First-principles data

A substitutional tin impurity at the niobium site (Sn_Nb) in NbVO5 (C2/m, #12) (1/6 substitution) was studied in PBEsol, where its M_tot per cell equals 1 μB and its maximum spin magnetic moment on a single atom equals 0.604 μB.
Within r²SCAN, Ta7NbPb (Imm2, #44) (remark: doubtful: the cells may differ in a second way, such as a distortion that only some of them made, so their differences needn't come from the stated change) is found to have a mean density of states in a window of roughly ±0.4 eV centred on E_F of 0.815 states/eV per atom and an energy of mixing ΔE_mix (reference states: Nb8Pb and Ta8Pb, both in space group I4/mmm) of -2.553 meV atom⁻¹.
Sn2ZnO3 (Pmmn, #59) was studied in rVV10, where its lowest optical phonon frequency at Γ (imaginary shown as negative) equals 34.01 cm^-1.
The (100) surface plane of Zr2Ni2Sn (P42/mnm, #136) (7.0 Å thick) was studied in PBEsol, where its WF equals 3.77 eV.
Within PBEsol, the (100) surface plane of EuFeO3 (Pnma, #62) (5.3 Å thick) (remark: not the ground state) is found to have a ⟨d_NN⟩ of 1.930 Å, a film thickness measured between the outermost atomic centers of 4.558 Å and a closest atom–atom distance of 1.757 Å.
Within MS1, a substitutional iron impurity at the tin site (Fe_Sn) in chalcopyrite ZnSnAs2 (1/10 substitution) is found to have a M_tot per cell of 4 μB and a maximum spin magnetic moment on a single atom of 3.356 μB.
Within r²SCAN, a (110)-oriented slab of Ru3PtGeSi3 (≈11 Å thick, Si → Ga substitution at the outermost Si sites) is found to have a mean density of states in a window of roughly ±0.2 eV centred on E_F of 0.330 states/eV per atom.
TiV2 (I4/mmm) was studied in HSEsol, where its calculated VBM–CBM gap equals 0.00 eV.
Within HSE06, the (11-20) surface plane of BeCd2ZnS4 (R3m, #160) (7.7 Å thick) is found to have a VBM depth below vacuum of 6.70 eV.
Within r²SCAN, Mg3Cd3S5Se (Pm) is found to have a unit-cell parameter a of 7.108 Å, a b-axis lattice constant of 4.111 Å and a lattice parameter c of 10.09 Å.
A substitutional strontium impurity at the rubidium site (Sr_Rb) (site 3 of 3) in Rb3KZn2Ge2 (Pm, #6) (1/12 substitution) was studied in MACE-MPA-0 (machine-learned potential), where its energy of substitution equals -0.31 eV.
The (010) surface plane of MgHg2SSe2 (Cmc21, #36) (10.9 Å thick) was studied in HSE06, where its ⟨d_NN⟩ equals 2.506 Å, its film thickness measured between the outermost atomic centers equals 9.103 Å and its closest atom–atom distance equals 2.353 Å.
Within HSE06, the (010) surface plane of Hg3Zn2Se2Te3 (Cm, #8) (4.3 Å thick) is found to have an electron affinity (EA) of 3.40 eV.
Within PBEsol, a (001)-oriented slab of Sc2Ti2CBi2 (roughly 15 angstroms thick, using the ordered phase's crystallographic axes) is found to have a mean density of states in a window of roughly ±0.2 eV centred on E_F of 0.724 states/eV per atom.
In the lab, Zr2Ag (I4/mmm) shows a = 3.253 Å (C11b). Within r²SCAN, Zr2Ag (I4/mmm, #139) is found to have a unit-cell parameter a of 3.267 Å and a lattice parameter c of 11.98 Å.
Within r²SCAN, Ta4AuC2As (P-6m2) is found to have a mean density of states in a window of roughly ±0.2 eV centred on E_F of 0.297 states/eV per atom.
Experiment gives ZnV2O6 (C2) a density of 4350 kg/m³. ZnV2O6 (C2, #5) was studied in PBEsol, where its unit-cell parameter a equals 9.783 Å, its b-axis lattice constant equals 3.599 Å, its lattice parameter c equals 6.737 Å, its calculated density equals 3.717 g cm⁻³, its ⟨d_NN⟩ equals 1.737 Å and its β (conventional cell) equals 97.44 deg.
Within HSE06, a substitutional boron impurity at the gallium site (B_Ga) (site 1 of 3) in Sc2In3Ga3N8 (P3m1, #156) (1/12 substitution) (remark: doubtful: the cell isn't fully relaxed) is found to have a calculated maximum gap around the Fermi energy of 1.453 eV and a calculated energy of the lowest unoccupied state relative to the highest occupied state of 1.453 eV.
The (100) surface plane of MgNi2Si2 (I4/mmm, #139) (11.4 Å thick) was studied in LDA, where its WF equals 4.78 eV.
Y3Ge2Si2 (P-1) was studied in PET-OMAD-S (machine-learned potential), where its volume equals 20.6 Å³ per atom.
Cd substituting for Cu (site 1 of 2) in Cu3AsSe4 (I-42m) (16.7% Cd) was studied in r²SCAN (remark: doubtful: the average over energy may be far from the value at the Fermi level itself, and can even change the other way), where its mean density of states in a window of roughly ±0.4 eV centred on E_F equals 0.331 states/eV per atom.
Within BLYP, RbKMn2Cl6 (Cmmm, #65) (remark: doubtful) is found to have a directional harmonic mean hole mass ⟨1/m_h*⟩⁻¹ of 0.720 m0.
Within PET-MAD-S 1.6 (machine-learned potential), Mg2Sc2RhAg3 (I4/mmm) is found to have a volume of 18.1 Å³ per atom.
Mg2SnGe2O8 (C2/m, #12) was studied in WC, where its directional harmonic mean hole mass ⟨1/m_h*⟩⁻¹ equals 2.815 m0.
Within r²SCAN, a substitutional lithium impurity at the silicon site (Li_Si) (site 3 of 5) in 15R-SiC (1/35 substitution) is found to have a M_tot per cell of 3 μB and a maximum spin magnetic moment on a single atom of 0.371 μB.
Within PET-OMat-S (machine-learned potential), Co3GaAl2In (C2/m, #12) is found to have a volume of 14.2 Å³ per atom.
A (010)-oriented slab of Sc3RhGaAl2Sn2 (approximately 12 Å in thickness, {10-10}-oriented in the parent hexagonal frame, magnesium in place of the outermost scandium) was studied in PBEsol, where its mean density of states in a window of roughly ±0.2 eV centred on E_F equals 0.441 states/eV per atom.
Within HSEsol, a 2D sheet of H3OBr (R3m, #160) (N = 2 layers) is found to have an electron effective mass m* of 0.49 m0.
A substitutional lutetium impurity at the palladium site (Lu_Pd) (site 1 of 2) in D022 TaPd3 (1/27 substitution) was studied in HSE06 (remark: doubtful: it includes the strain energy of another functional's geometry), where its energy of substitution equals 1.62 eV.
A neutral tungsten antisite on the tantalum site (W_Ta) (site 2 of 2) in Ta2NbWS8 (Pmm2, #25) (24-atom supercell, referenced to the pure elements) was studied in MS-B86bl (remark: doubtful: it includes the strain energy of another functional's geometry), where its defect formation enthalpy ΔH_f equals 0.77 eV.
The (110) surface plane of Sc5PdGa4 (P4/mmm, #123) (7.0 Å thick) was studied in WC, where its mean density of states in a window of roughly ±0.2 eV centred on E_F equals 1.192 states/eV per atom.
Mn2Fe2Co (Cm, #8) was studied in HISS, where its mean density of states in a window of roughly ±0.4 eV centred on E_F equals 0.626 states/eV per atom.